Computed values

When HfRhPtZn (I-4m2) is calculated with LDA (remark: doubtful: it includes the strain energy of another functional's geometry), the E_form is -0.89 eV atom⁻¹.

When Ga₃Tl₃Se₄Te₂ (Cm) is calculated with r²SCAN+D3(BJ), the E_form is -0.38 eV atom⁻¹.

We ran LDA on Ga₅CoLa (P4/mmm) (remark: doubtful: it includes the strain energy of another functional's geometry) and found that its E_form is -0.45 eV atom⁻¹.

We ran PBEsol on ZnGeSe (P3m1) and found that its E_form is -0.06 eV atom⁻¹.

When Mn2Ir (Fd-3m) is calculated with MACE-MPA-0 (machine-learned potential), the E_form is -0.08 eV atom⁻¹.

We ran PET-OMat-S (machine-learned potential) on Al2Zr2TeSe (P4mm) and found that its E_form is -0.35 eV atom⁻¹.

When Hf₄Si₂CN (P3̄m1) is calculated with SOGGA, the E_form is -1.10 eV atom⁻¹.

When Al₃Mo₄ (Fmmm) is calculated with BEEF-vdW (remark: doubtful: it includes the strain energy of another functional's geometry), the E_form is -0.11 eV atom⁻¹.

We ran optPBE-vdW on Zn₅STe₄ (I4̄) and found that its E_form is -0.54 eV atom⁻¹.

When In₆Rh₄Ti₃Sc₃ (Amm2) is calculated with GAM, the E_form is -0.43 eV atom⁻¹.

When SnCuNi₂ (P4/mmm) is calculated with PET-OMat-S (machine-learned potential), the E_form is -0.12 eV atom⁻¹.

We ran r²SCAN on Mo₂Ti₂HfN₅ (R3m) and found that its E_form is -1.22 eV atom⁻¹.

When GaInCo₄Y₄ (C2) (ferromagnetic) is calculated with HSE06 (remark: doubtful), the E_form is -0.37 eV atom⁻¹.

We ran LDA on Sc₄AsTeSeS (Imma) (Imma-ordered, unlike-pair fraction 50%) and found that its E_form is -1.68 eV atom⁻¹.

When Ba₄SSe₃ (Cmmm) is calculated with r²SCAN, the E_form is -2.40 eV atom⁻¹.

We ran PBEsol on HfV3SiC2 (Cmcm) and found that its E_form is -0.63 eV atom⁻¹.

When GaAg₂BaSe₄ (I4̄2m) is calculated with r²SCAN+SOC, the E_form is -0.91 eV atom⁻¹.

When InCu₂Ta (P4/mmm) is calculated with HSE06 (remark: doubtful: it includes the strain energy of another functional's geometry), the E_form is 0.11 eV atom⁻¹.

When C42H24N16O2 (P-1) is calculated with HSE06+D3(BJ) (remark: doubtful: the cell isn't fully relaxed), the E_form is 0.11 eV atom⁻¹.

We ran BLYP on digallium pentatelluride (C2/m) (remark: doubtful: it includes the strain energy of another functional's geometry) and found that its E_form is 0.04 eV atom⁻¹.

When Zn₂AuPd₅Ca₈ (Fmm2) (Fmm2-ordered, unlike-pair fraction 50%) is calculated with r²SCAN, the E_form is -0.61 eV atom⁻¹.

When Mn₂PbF₆ (P3̄1m) is calculated with HSE06 (remark: doubtful: it includes the strain energy of another functional's geometry), the E_form is -2.75 eV atom⁻¹.

When Cu₃Pd₄Pt (Pmmm) is calculated with HSE06, the E_form is -0.15 eV atom⁻¹.

When Bi₂Se (P3̄m1) is calculated with r²SCAN+rVV10, the E_form is -0.23 eV atom⁻¹.

When Zn₂HgBa (R3m) is calculated with PET-MAD-S 1.6 (machine-learned potential), the E_form is -0.29 eV atom⁻¹.

We ran LDA on tungsten diarsenide (I4/mcm) (remark: doubtful: it includes the strain energy of another functional's geometry) and found that its E_form is 0.09 eV atom⁻¹.

When In2Al3N5 (R3m) is calculated with MACE-MPA-0 (machine-learned potential), the E_form is -0.75 eV atom⁻¹.

We ran r²SCAN on Ga₂In₂P₂AsSb (C2) and found that its E_form is -0.34 eV atom⁻¹.

When Cu₂Co (I4/mmm) is calculated with r²SCAN (remark: doubtful: it includes the strain energy of another functional's geometry), the E_form is 0.12 eV atom⁻¹.

We ran optPBE-vdW on CoAlY (Pnma) (remark: doubtful: it includes the strain energy of another functional's geometry) and found that its E_form is -0.48 eV atom⁻¹.

We ran SevenNet-l3i5 (machine-learned potential) on Ga₂Zn₂YBa (P3̄m1) and found that its E_form is -0.50 eV atom⁻¹.

When Ta₃TiC₂Pb₂ (P3m1) is calculated with rev-vdW-DF2 (remark: doubtful: it includes the strain energy of another functional's geometry), the E_form is -0.30 eV atom⁻¹.